Calculated properties

Formula; Space group; Method; Remark; Highest zone-center phonon frequency [cm-1]
ZrHf3CN; Amm2, No. 38; PET-OMat-S (machine-learned potential); without LO-TO splitting; 575
TiMoGeSi3; C2; PET-OMat-S (machine-learned potential); without LO-TO splitting; 413
Al2NiCo; Pmc2_1, No. 26; GGA-PBEsol; without LO-TO splitting; 431
NbTa2C3; C2/m, No. 12; PET-OMat-S (machine-learned potential); without LO-TO splitting; 658
PbSnSSe; R3m; PET-OMAD-S (machine-learned potential); without LO-TO splitting; 183
ordered In0.5Ga0.5Se0.5Te0.5; P3m1, No. 156; PET-OMAD-S+D3(BJ) (machine-learned potential); without LO-TO splitting; 258
Pb5S4Se; R-3m; PET-OMat-S (machine-learned potential); without LO-TO splitting; 222
NiRuGeSi; P2_1, No. 4; SevenNet-0 (machine-learned potential); without LO-TO splitting; 325
NiCoGeSi; P2_1, No. 4; SevenNet-l3i5 (machine-learned potential); without LO-TO splitting; 377
PdCo6; C2/m, No. 12; MEAM (force field); without LO-TO splitting; 334
Zr2HfCN2; I4mm, No. 107; GGA-PBE; without LO-TO splitting; 554
CrTiSb2; P-3m1, No. 164; PET-OMat-S (machine-learned potential); without LO-TO splitting; 238
ordered Mg0.8Cd0.2S; R3m, No. 160; MACE-MPA-0 (machine-learned potential); without LO-TO splitting; 395
NbWGe2Si2; Amm2; MACE-MPA-0 (machine-learned potential); without LO-TO splitting; 330
YGdSb2; R-3m, No. 166; GGA-PBE; without LO-TO splitting; 163
ordered Mg0.5Cd0.5I2; C2/m, No. 12; PBE+D3(BJ); without LO-TO splitting; 231
Al2GaNi2; P3m1, No. 156; DFT-LDA; without LO-TO splitting; 373
CuAg; P3m1, No. 156; GGA-PBEsol; without LO-TO splitting; 232
WGeSi; I4mm, No. 107; rev-vdW-DF2; without LO-TO splitting; 358
Bi4SSeTe4; C2/m; MACE-MPA-0+D3(BJ) (machine-learned potential); without LO-TO splitting; 198
Ti2VCN2; P3m1; SevenNet-l3i5 (machine-learned potential); without LO-TO splitting; 623
PdNiGe2; P21/m; MACE-MPA-0 (machine-learned potential); without LO-TO splitting; 232
Ta3Ge4Si2; C2; PET-OMat-S (machine-learned potential); without LO-TO splitting; 348
Sc4InN5; Immm; SevenNet-l3i5 (machine-learned potential); without LO-TO splitting; 608
AlGaInAs3; Imm2, No. 44; PET-OMAD-S (machine-learned potential); without LO-TO splitting; 352
Sb6SSe4Te4; Cm, No. 8; PET-MAD-S 1.6+D3(BJ) (machine-learned potential); without LO-TO splitting; 194
Cd2PI; R3m, No. 160; PET-MAD-S 1.6 (machine-learned potential); without LO-TO splitting; 307
ordered Mg0.25Cd0.25Zn0.5S; P3m1, No. 156; PET-MAD-S 1.6 (machine-learned potential); without LO-TO splitting; 382
Ga3SbS4; I4/mmm, No. 139; GGA-PBEsol; without LO-TO splitting; 199
SnMg2S3; Immm, No. 71; GGA-PBEsol; without LO-TO splitting; 277
Zn2CdSeTe2; P3m1, No. 156; GGA-PBEsol; without LO-TO splitting; 216
ScInN2; P4/mmm; PET-OMAD-S+D3(BJ) (machine-learned potential); without LO-TO splitting; 536